First-principles data

Compound, Case, Method, Result
gaseous Ru(CO)3(thf)⁺, "doublet, cation of: tricarbonyl(tetrahydrofuran)ruthenium", ωB97X-D3(BJ), shortest Ru-C distance (center to ligand) 1.898 Å; longest Ru-C distance (center to ligand) 1.996 Å; Ru-O distance (center to ligand) 2.122 Å; smallest C-Ru-C angle 89 degrees; largest C-Ru-C angle 178 degrees; smallest C-Ru-O angle 91 degrees
gaseous Ru(CO)4(CNMe)⁺, "doublet, cation of: tetracarbonyl(methyl isocyanide)ruthenium", ωB97X-D3(BJ), shortest Ru-C distance (center to ligand) 1.970 Å; longest Ru-C distance (center to ligand) 2.043 Å; smallest C-Ru-C angle 89 degrees; largest C-Ru-C angle 170 degrees